{"compound": "NbTaLiAgO₆", "space_group": "R3", "system": "-2% [0001] uniaxial strain", "method": "PBEsol", "remark": "doubtful: it includes the strain energy of another functional's geometry", "E_strain [meV atom⁻¹]": -1.134}
{"compound": "La3NbO7", "space_group": "Cmcm", "system": "-4.5% uniaxial strain along [100], other dimensions held", "method": "MACE-MPA-0 (machine-learned potential)", "E_strain [meV atom⁻¹]": 25.93, "uniaxial stress (tension positive) [GPa]": -12.31}
{"compound": "ordered Sn₀.₅Si₀.₅C", "space_group": "P4̄m2", "system": "ε_biax = -0.5% in the (100) plane", "method": "PET-OMat-S (machine-learned potential)", "E_strain [meV atom⁻¹]": 0.797, "⟨σ_∥⟩ (tension positive) [GPa]": -1.935}
{"compound": "SrMnCoAs₂ (strontium manganese cobalt arsenide)", "space_group": "I4̄m2", "system": "ε_biax = +1.6% in the (001) plane", "method": "PBEsol", "remark": "doubtful", "E_strain [meV atom⁻¹]": -0.316}
{"compound": "ordered Hf₀.₂₅Ti₀.₇₅O₂", "space_group": "P4̄m2", "system": "ε_biax = -1% in the (100) plane", "method": "SevenNet-0+D3(BJ) (machine-learned potential)", "E_strain [meV atom⁻¹]": 2.231, "⟨σ_∥⟩ (tension positive) [GPa]": -2.998}
{"compound": "Na₂PO₈Cl", "space_group": "P3", "system": "-3% [0001] uniaxial strain", "method": "PBEsol", "E_strain [meV atom⁻¹]": 0.393, "uniaxial stress (tension positive) [GPa]": -0.173}
{"compound": "ordered In₀.₅Ga₀.₅S₀.₂₅Se₀.₇₅", "space_group": "P3m1", "system": "-1% [112̄0] uniaxial strain", "method": "PBEsol+D3", "E_strain [meV atom⁻¹]": 0.535, "uniaxial stress (tension positive) [GPa]": -0.704}
{"compound": "ordered Sc₀.₅In₀.₅N", "space_group": "C2/m", "system": "+2.25% (001) biaxial strain, out-of-plane dimension fixed", "method": "LDA", "remark": "doubtful", "E_strain [meV atom⁻¹]": 17.20}
{"compound": "ScAl3O6", "space_group": "R3", "system": "+3.6% uniaxial strain along [0001], other dimensions held", "method": "PBEsol", "E_strain [meV atom⁻¹]": 12.93, "uniaxial stress (tension positive) [GPa]": 12.25}
{"compound": "Na₂CoGaO₄ (sodium cobalt gallium oxide)", "space_group": "C2/m", "system": "+1.6% [010] uniaxial strain", "method": "PET-OMat-S+D3(BJ) (machine-learned potential)", "E_strain [meV atom⁻¹]": 1.873, "uniaxial stress (tension positive) [GPa]": 3.816}
{"compound": "w-BN", "space_group": "P6₃mc", "system": "-1% [11̄00] uniaxial strain", "method": "PET-OMAD-S (machine-learned potential)", "E_strain [meV atom⁻¹]": 1.600, "uniaxial stress (tension positive) [GPa]": -8.682}
{"compound": "Ti₃V₂Si₃ (titanium vanadium silicide)", "space_group": "P6₃/mcm", "system": "ε_biax = -2% in the (101̄0) plane", "method": "PET-OMAD-S (machine-learned potential)", "E_strain [meV atom⁻¹]": 10.99, "⟨σ_∥⟩ (tension positive) [GPa]": -6.443}
{"compound": "ordered Mg₀.₅Zn₀.₅Se", "space_group": "R3m", "system": "+1.5% [0001] uniaxial strain", "method": "PET-OMAD-S+D3(BJ) (machine-learned potential)", "E_strain [meV atom⁻¹]": 1.260, "uniaxial stress (tension positive) [GPa]": 1.159}
{"compound": "ordered HgSe₀.₅Te₀.₅", "space_group": "P3m1", "system": "+1.2% [112̄0] uniaxial strain", "method": "PBEsol", "E_strain [meV atom⁻¹]": 0.442, "uniaxial stress (tension positive) [GPa]": 0.377}
{"compound": "ordered Sn₁.₅Ge₀.₅SiN₄", "space_group": "Pm", "system": "ε_biax = +3% in the (001) plane", "method": "MACE-MPA-0 (machine-learned potential)", "E_strain [meV atom⁻¹]": 16.29, "⟨σ_∥⟩ (tension positive) [GPa]": 6.112}
{"compound": "ZrSi₂N₄", "space_group": "Pm", "system": "-1.2% [010] uniaxial strain", "method": "PET-OMat-S (machine-learned potential)", "E_strain [meV atom⁻¹]": 1.904, "uniaxial stress (tension positive) [GPa]": -4.169}